4H-SiC [P63mc], vanadium (V, which isn't a vacancy) on Si's site, 4H polytype, charge 0, spin 1/2, on the quasi-cubic site of Si, about Cs symmetry, nucleus: Si with 4 C at 1.87 to 1.90 Å, 3.13 Å from the atom with the most spin, mean of 4 alike by HSE (remark: the isotropic part lacks core polarization) -> isotropic ²⁹Si hyperfine coupling a -23.2 MHz, axial ²⁹Si hyperfine coupling b (A∥ = a + 2b) -1.60 MHz
silicon-I, gold-lithium pair (Au_Si–Li_i), charge 0, spin 1, about C3v symmetry, nucleus: Si with 3 Si at 2.35 to 2.36 Å, 1 Au at 2.45 Å and 1 Li at 2.70 Å, 2.45 Å from the atom with the most spin, mean of 3 alike by r2SCAN on HSE06 geometries (remark: the ground state is unsure; the isotropic part lacks core polarization) -> isotropic ²⁹Si hyperfine coupling a -55.3 MHz, axial ²⁹Si hyperfine coupling b (A∥ = a + 2b) -13.7 MHz
zinc-blende SiGe, tantalum substitutional on silicon (Ta_Si), an ordered alloy, charge -1, spin 1, about Td symmetry, nucleus: Si with 4 Ge at 2.39 to 2.40 Å, 7.87 Å from the atom with the most spin, mean of 12 alike by HSE (remark: the isotropic part lacks core polarization) -> isotropic ²⁹Si hyperfine coupling a -1.29 MHz, axial ²⁹Si hyperfine coupling b (A∥ = a + 2b) 0.07 MHz
zircon-type ZrSiO4, hydrogen-hydrogen pair (H_i–H_i), charge +1, spin 1/2, about C1 symmetry, nucleus: Si with 4 O at 1.60 to 1.69 Å, 3.87 Å from the atom with the most spin by r2SCAN on HSE06 geometries (remark: this charge is never the stable one; the isotropic part lacks core polarization) -> isotropic ²⁹Si hyperfine coupling a -8.10 MHz, axial ²⁹Si hyperfine coupling b (A∥ = a + 2b) -0.38 MHz
β-silicon nitride, osmium substitutional on silicon (Os_Si), charge +1, spin 1/2, about Cs symmetry, nucleus: Si with 4 N at 1.71 to 1.75 Å, 3.06 Å from the atom with the most spin, mean of 2 alike by DD-PBE0 on HSE06 geometries (remark: the isotropic part lacks core polarization) -> isotropic ²⁹Si hyperfine coupling a 4.70 MHz, axial ²⁹Si hyperfine coupling b (A∥ = a + 2b) -0.47 MHz
alpha-quartz silica, hafnium-hafnium pair (Hf_Si–Hf_Si), charge +1, spin 1/2, about C1 symmetry, nucleus: Si with 4 O at 1.59 to 1.63 Å, 3.53 Å from the atom with the most spin by PBEsol on HSE06 geometries (remark: the isotropic part lacks core polarization) -> isotropic ²⁹Si hyperfine coupling a 5.74 MHz, axial ²⁹Si hyperfine coupling b (A∥ = a + 2b) -0.53 MHz